First-principles data

| Crystal | Symmetry | Theory | Result |
|---|---|---|---|
| Fe2CoRh9 | P4/mmm | DFT-r2SCAN | mean atoms-in-molecules (AIM) charge on Fe 0.79 e; mean atoms-in-molecules (AIM) charge on Co 0.52 e; mean atoms-in-molecules (AIM) charge on Rh -0.23 e |
| Nd7S6Cl9 | P2/c | r²SCAN+rVV10 | mean atoms-in-molecules (AIM) charge on Nd 2.06 e; mean atoms-in-molecules (AIM) charge on S -1.25 e; mean atoms-in-molecules (AIM) charge on Cl -0.77 e |